{"compound": "Ba₃ScRhO₆", "space_group": "R-3c", "method": "r2SCAN", "mean force-constant self-term for Ba [N/m]": 114, "mean force-constant self-term for Sc [N/m]": 247, "mean force-constant self-term for Rh [N/m]": 463, "mean force-constant self-term for O [N/m]": 149}
{"compound": "2H-lanthanum dibromide", "method": "r2SCAN+rVV10", "√⟨u²⟩ per Cartesian component for La at 0 K [Å]": 0.039, "√⟨u²⟩ per Cartesian component for Br at 0 K [Å]": 0.049}
{"compound": "Co₃SnGe₂", "space_group": "P6/mmm", "method": "r2SCAN", "ρ(300 K) [μΩ cm]": 8.9}
{"compound": "Nb₂SbO₇F", "space_group": "Cmmm", "system": "p-type carriers", "method": "HSE06 with spin–orbit coupling", "S (300 K, doping 1e+18 cm⁻³) [μV/K]": 685, "S (300 K, doping 1e+19 cm⁻³) [μV/K]": 487, "S (300 K, doping 1e+20 cm⁻³) [μV/K]": 291, "S (300 K, doping 1e+21 cm⁻³) [μV/K]": 110}
{"compound": "barium zinc orthosilicate", "space_group": "P6₃", "system": "conduction electrons", "method": "r2SCAN with spin–orbit coupling", "S (900 K, doping 1e+18 cm⁻³) [μV/K]": -544, "S (900 K, doping 1e+19 cm⁻³) [μV/K]": -348, "S (900 K, doping 1e+20 cm⁻³) [μV/K]": -165}
{"compound": "HoRu₃B₂", "space_group": "P6/mmm", "method": "r2SCAN", "ρ(300 K) [μΩ cm]": 40.0}
{"compound": "CsTbCdSe₃", "space_group": "Cmcm", "system": "evaluated at temperature T = 600 K", "method": "r2SCAN+rVV10", "frequency at 50% cumulative lattice thermal conductivity [cm-1]": 36, "frequency at 90% cumulative lattice thermal conductivity [cm-1]": 120}
{"compound": "ZnGa₂Te₃Se", "space_group": "P1", "method": "HSE06 with spin–orbit coupling", "intrinsic Seebeck coefficient along the direction of highest electrical conductivity at 900 K [μV/K]": -352, "900 K undoped thermopower along the axis of second-highest σ [μV/K]": -310, "zero-doping Seebeck coefficient at 900 K in the third most conductive principal direction [μV/K]": -490}
{"compound": "AgSc(CO₃)₂", "space_group": "C2/c", "method": "r2SCAN", "wavenumber of the most intense infrared band [cm-1]": 1347, "integrated molar absorption coefficient of the strongest IR band [km/mol]": 2850, "total infrared intensity [km/mol]": 9674, "highest polar LO phonon frequency [cm-1]": 1641}
{"compound": "In₃CrF₆", "space_group": "R-3", "method": "r2SCAN+U", "E_f [eV per atom]": -2.33}
{"compound": "cadmium pyrotantalate", "space_group": "Fd-3m", "method": "r2SCAN", "√⟨u²⟩ per Cartesian component for Cd at 0 K [Å]": 0.044, "√⟨u²⟩ per Cartesian component for Ta at 0 K [Å]": 0.029, "√⟨u²⟩ per Cartesian component for O at 0 K [Å]": 0.059}
{"compound": "rhombohedral bismuth", "space_group": "R-3m", "system": "evaluated at temperature T = 300 K", "method": "r2SCAN+rVV10", "remark": "metallic, and in good metals electrons carry most of the heat; the lattice part leaves out scattering by electrons, so may be too high", "κL along a [W/mK]": 3.7, "lattice thermal conductivity κl in the b direction [W/mK]": 3.7, "c-axis phonon thermal conductivity kph [W/mK]": 2.7, "measured": "thermal conductivity = 9 W/(m K) (single crystal, in the basal plane, 298 K), thermal conductivity = 6.65 W/(m K) (single crystal, along c, 303 K)"}
{"compound": "Cu₂ZnTiS₄", "space_group": "I-42m", "system": "p-type carriers", "method": "HSE06 with spin–orbit coupling", "S (600 K, doping 1e+18 cm⁻³) [μV/K]": 746, "S (600 K, doping 1e+19 cm⁻³) [μV/K]": 548, "S (600 K, doping 1e+20 cm⁻³) [μV/K]": 352, "S (600 K, doping 1e+21 cm⁻³) [μV/K]": 174}
{"compound": "Sc3AlO", "space_group": "Pm-3m", "method": "r2SCAN", "Tc (μ* = 0.10) [K]": 1.2, "Tc (μ* = 0.16) [K]": 0.18}
{"compound": "Zr4Pd2N", "space_group": "Fd-3m", "method": "r2SCAN", "mean phonon frequency ⟨ω⟩ for Zr atoms [cm-1]": 165, "mean phonon frequency ⟨ω⟩ for Pd atoms [cm-1]": 113, "mean phonon frequency ⟨ω⟩ for N atoms [cm-1]": 429}
{"compound": "Pd₂CrO₆", "space_group": "P-1", "system": "evaluated at temperature T = 600 K", "method": "r2SCAN+rVV10", "median speed of heat-carrying phonons along the lowest-κ direction [km/s]": 1.6, "median phonon lifetime (heat-carrying modes, minimum-κ direction) [ps]": 14}